Formula	Symmetry	System	Functional	Remark	Result
Bi5Se8	F-43m	(001) facet, 17.9 Å thick film	HISS	doubtful: it includes the strain energy of another functional's geometry	surface energy 0.12 J/m2
Ga4ZnAs4S	R3m	-	DFT-PBEsol	-	calculated smallest direct gap 0.504 eV
KBe4As3	P4/mmm	neutral K vacancy, 32-atom cell, from the pure elements	revTPSS	doubtful: it includes the strain energy of another functional's geometry	formation energy 1.94 eV
Y3Zn2Ga	P4/mmm	neutral O interstitial, 24-atom cell, from the pure elements	DFT-HSE06	doubtful: it includes the strain energy of another functional's geometry	formation energy -4.31 eV
AgAlSe2	R-3m	(10-10) surface, 4.3 Å film	DFT-r2SCAN	doubtful	work function 5.37 eV
TiTa3C3Si	Cm	-	DFT-r2SCAN	-	lowest optical phonon at the zone centre (negative if imaginary) 113.6 cm⁻¹
Pt2Ni2NbTa	Pmm2	-	MS-PBEl	doubtful: it includes the strain energy of another functional's geometry	energy of mixing from NbNiPt and TaNiPt in the Pmmn structure 1.378 meV/atom
HgMgTe2	P3m1	-	DFT-PBEsol	-	elastic constant C13 26.29 GPa; elastic constant C33 62.73 GPa; elastic constant C44 9.84 GPa; Poisson's ratio (Hill average) 0.359; longitudinal speed of sound in a polycrystal 3.060 km/s; transverse speed of sound in a polycrystal 1.435 km/s